When V2Pd5Pt5 [#12] is calculated with DFT-r2SCAN, the absolute local spin moment on V including SOC is 1.20 μ_B.

We ran DFT-r2SCAN on AgMnOTe [#129] and found that its absolute local spin moment on Mn including SOC is 3.74 μ_B.

We ran r2SCAN+U on Pu2ClF4 [#166] and found that its absolute local spin moment on Pu including SOC is 4.68 μ_B and its total spin magnetization with SOC is 10.71 μB per formula unit.

When V2RuPt8 [#12] is calculated with DFT-r2SCAN, the absolute local spin moment on V including SOC is 1.18 μ_B, the absolute local spin moment on Ru including SOC is 1.20 μ_B, the absolute local spin moment on Pt including SOC is 0.11 μ_B and the total spin magnetization with SOC is 0.56 μB per formula unit.

We ran DFT-r2SCAN on Zr6Ti4Al3Sb3 [#189] and found that its absolute local spin moment on Ti including SOC is 0.38 μ_B.

We ran DFT-r2SCAN on RaRuF6 [#166] and found that its absolute local spin moment on Ru including SOC is 1.19 μ_B.

When NaPaBr4 [#12] is calculated with r2SCAN+rVV10, the absolute local spin moment on Pa including SOC is 1.39 μ_B and the total spin magnetization with SOC is 1.94 μB per formula unit.

We ran r2SCAN+U on GaTaVO6 [#102] and found that its absolute local spin moment on V including SOC is 0.82 μ_B.

We ran r2SCAN+U on TlNiPdF5 [#74] and found that its absolute local spin moment on Ni including SOC is 1.74 μ_B.

We ran r2SCAN+U on MnTeO3 [#62] and found that its absolute local spin moment on Mn including SOC is 4.26 μ_B.

When Rb3La3PuS8 [#166] is calculated with r2SCAN+rVV10, the absolute local spin moment on Pu including SOC is 3.80 μ_B and the total spin magnetization with SOC is 3.85 μB per formula unit.

We ran DFT-r2SCAN on MnPt5Si [#123] and found that its absolute local spin moment on Mn including SOC is 4.09 μ_B and its total spin magnetization with SOC is 4.28 μB per formula unit.

We ran r2SCAN+U+rVV10 on KTiI3 [P1] and found that its absolute local spin moment on Ti including SOC is 1.67 μ_B.

When Ag2PbInF8 [#2] is calculated with DFT-r2SCAN, the absolute local spin moment on Ag including SOC is 0.31 μ_B and the total spin magnetization with SOC is 0.97 μB per formula unit.

When HgNiPaSe3 [#2] is calculated with r2SCAN+rVV10, the absolute local spin moment on Ni including SOC is 0.74 μ_B.

We ran DFT-r2SCAN on HfCoPt2 [#123] and found that its absolute local spin moment on Co including SOC is 1.59 μ_B.

We ran r2SCAN+rVV10 on Pd3VTe8 [C2/m] and found that its absolute local spin moment on V including SOC is 2.02 μ_B.

We ran r2SCAN+rVV10 on RbLiPuCl5 [#15] and found that its absolute local spin moment on Pu including SOC is 4.53 μ_B and its total spin magnetization with SOC is 4.85 μB per formula unit.

When SrFe(TeO3)2 [#15] is calculated with r2SCAN+U, the absolute local spin moment on Fe including SOC is 3.38 μ_B.

When K4PaPu3Te8 [#166] is calculated with r2SCAN+rVV10, the absolute local spin moment on Pa including SOC is 1.07 μ_B, the absolute local spin moment on Pu including SOC is 4.97 μ_B and the total spin magnetization with SOC is 16.48 μB per formula unit.

We ran r2SCAN+rVV10 on Tl3Cr2ZrSe6 [#12] and found that its absolute local spin moment on Cr including SOC is 3.11 μ_B and its total spin magnetization with SOC is 6.95 μB per formula unit.

We ran DFT-r2SCAN on HfZrCuZn [#99] and found that its absolute local spin moment on Hf including SOC is 0.17 μ_B, its absolute local spin moment on Zr including SOC is 0.29 μ_B and its total spin magnetization with SOC is 0.89 μB per formula unit.

When Li2W(PO4)2 [#14] is calculated with r2SCAN+U, the absolute local spin moment on W including SOC is 0.97 μ_B and the total spin magnetization with SOC is 1.96 μB per formula unit.

When LiLaNpO5 [C2/c] is calculated with DFT-r2SCAN, the absolute local spin moment on Np including SOC is 0.90 μ_B.